C10H8I2N2Pd in C2/c / TASK / calculated band gap 1.99 eV
orthorhombic Pd₃Cu₅Ni in Imm2, orthorhombic / PBEsol+DMFT / calculated band gap 0.00 eV
L12 GaFe₃, under uniaxial strain of +2% in the [110] direction / DFT-LDA / calculated band gap 0.00 eV
Si5S6 in C2/m, +0.8% uniaxial strain along [100] / GGA-PBEsol / calculated band gap 0.00 eV
triclinic C₂₈H₁₈N₆ in P1̄, triclinic / HSE06+D3(BJ) / calculated band gap 0.46 eV
monoclinic Zn₃HgSSe₃ in Cm, monoclinic, (001)-plane biaxial strain: +1.2% / GGA-PBEsol / calculated band gap 0.53 eV
tetragonal CoMoTiZr in P4mm, tetragonal / PBEsol+DMFT / calculated band gap 0.00 eV
rhombohedral SbS₂H in R3m, rhombohedral / rMS-RPBEl / calculated band gap 0.00 eV
rhombohedral CdNa₄As₂ in R3̄m, rhombohedral / GGA-PBEsol / calculated band gap 0.42 eV
rhombohedral manganese(III) chloride in R3̄, rhombohedral / TPSS / calculated band gap 0.00 eV
MoTi4N5 in I4/mmm / HSE / calculated band gap 0.00 eV
orthorhombic Sn₃CuAgAu₇ in Imm2, orthorhombic, +2.4% axial strain along [010] at fixed cross-section / GGA-PBEsol / calculated band gap 0.00 eV